DFT results

## ScAlF6 (Fm-3m)
r2SCAN, harmonic results
minimum optical phonon frequency at q = 0 (r2SCAN, imaginary given as negative): -36 1/cm
highest zone-centre mode frequency from r²SCAN, neglecting LO–TO splitting: 686 1/cm
lowest r2SCAN vibrational frequency among modes that double the unit cell (negative for an imaginary mode): -35 1/cm
frequency of the most unstable phonon mode from r2SCAN (negative, or 0 if all modes are stable): -36 1/cm
phonon cutoff frequency from r2SCAN: 751 1/cm

## Cl6PdPt2 (C2/m)
r2SCAN+rVV10, harmonic results
minimum optical phonon frequency at q = 0 (r2SCAN, imaginary given as negative): 48 1/cm
highest zone-centre mode frequency from r²SCAN, neglecting LO–TO splitting: 357 1/cm
lowest r2SCAN vibrational frequency among modes that double the unit cell (negative for an imaginary mode): 28 1/cm
frequency of the most unstable phonon mode from r2SCAN (negative, or 0 if all modes are stable): 0 1/cm
phonon cutoff frequency from r2SCAN: 358 1/cm
⟨ωph⟩ (r2SCAN): 197 1/cm